First-principles data

r2SCAN+rVV10 run on α-cristobalite SiO₂(101) slab bearing 4.9 single silanols (≡Si-OH) per square nanometer of surface, band of the antisymmetric C-H stretch of CH3 bonded to Al (4 modes per cell) at the reacting site after the step Hf-O-H* + AlMe3 → Hf-O-AlMe2* + CH4 (earlier: HfCl4 binds at O-H and loses Cl as HCl, then H2O replaces the grafted group's Cl with OH, releasing HCl (three times)), 1.6 nm² surface cell (remark: such values missed their lab check in r2SCAN+rVV10; the product may have lower forms) finished: intensity-weighted mean harmonic frequency = 3072 cm^-1, fundamental frequency in the Morse oscillator model = 2943 cm^-1, harmonic wavenumber after deuteration (H → D) = 2270 cm^-1